First-principles data

HfO2(-111) (monoclinic, hydroxylated, 2.3 terminal OH nm⁻² + 2.3 bridging OH nm⁻²), C atom (in C10H24MoN3; bonded to 3 H and C; 2.3 Å above the adsorbate-free surface's top heavy atom; one of 3 alike) of the adsorbed product of the step O-H* + Mo(NtBu)2(NMe2)2 → O-Mo(NtBu)2(NMe2)* + HNMe2, areal coverage of 0.76 per square nanometer | PBEsol ΔSCF on r2SCAN+rVV10 geometries (remark: its lab check passed, but had no case like this; the product may have lower forms) | C 1s core-electron binding energy (CEBE) from the adsorbate-free substrate's vacuum level on a scale anchored to one measured line 289.42 eV
hydroxylated α-cristobalite SiO2(101) (single silanols, 4.9 OH/nm²), C atom (in C8H19MoN2O; bonded to N and 3 C; one of 2 alike) of the adsorbed product of the step O-Mo(NtBu)2(NMe2)* + H2O → O-Mo(NtBu)2(OH)* + HNMe2 (earlier: Mo(NtBu)2(NMe2)2 binds at O-H and loses NMe2 as HNMe2), areal coverage of 0.61 per square nanometer | PBEsol ΔSCF on r2SCAN+rVV10 geometries (remark: its lab check passed, but had no case like this; the product may have lower forms) | C 1s core-electron binding energy (CEBE) from the adsorbate-free substrate's vacuum level on a scale anchored to one measured line 291.49 eV
pristine (0001) facet of α-phase Al2O3, C atom (bonded to N and 3 C; C-N 1.46 Å, C-C 1.54 to 1.55 Å) of intact adsorbed W(NtBu)2(NMe2)2, areal coverage of 0.73 per square nanometer | r2SCAN ΔSCF on r2SCAN+rVV10 geometries (remark: its lab check passed, but had no case like this) | C 1s core-electron binding energy (CEBE) from the adsorbate-free substrate's vacuum level on a scale anchored to one measured line 292.26 eV
(110) surface of molybdenum with a 2×1 superstructure of oxygen in threefold hollows at half-monolayer coverage, C atom (in C2H6N; bonded to 3 H and N; one of 2 alike) of reacted HfCp(NMe2)3 (split into C9H17HfN2 (on Mo and O) and C2H6N (on Mo)), areal coverage of 0.89 per square nanometer | RPBE ΔSCF on r2SCAN+rVV10 geometries (remark: its lab check passed, but had no case like this; other products may be lower) | C 1s binding energy (referenced to the Fermi level, calibrated to one measured line) 285.22 eV